Calculated properties

Calculations on V-substituted ZnO (P63mc, Zn-site dopant fraction 6.25%, dopant concentration 2.6×10²¹ cm⁻³) (neutral dopants arranged periodically, fixed undoped r2SCAN cell, without spin-orbit interaction) with LAK on r²SCAN geometries (remark: the same calculation in HSE06 missed its lab check) yield a calculated change in the band gap (undoped host with as many electrons in jellium) of -0.026 eV, a rise of the absorption edge (undoped host with as many electrons in jellium) of 1.948 eV, an optical effective mass (undoped host with as many electrons in jellium) of 0.579 m_e and a unscreened plasma energy (undoped host with as many electrons in jellium) of 2.51 eV.

With TASK on r²SCAN geometries, we obtain for wz-CdS (P6_3mc) with 1.39% Br substitution on the S sublattice, 2.8×10²⁰ cm⁻³ (neutral dopants in a periodic supercell, lattice constants fixed at the undoped r2SCAN+rVV10 values, without SOC) (remark: the same calculation in HSE06 missed its lab check) a calculated change in the band gap (undoped host with as many electrons in jellium) of -0.025 eV, a rise of the absorption edge (undoped host with as many electrons in jellium) of 0.642 eV, an optical effective mass (undoped host with as many electrons in jellium) of 0.330 m_e and a unscreened plasma energy (undoped host with as many electrons in jellium) of 1.08 eV.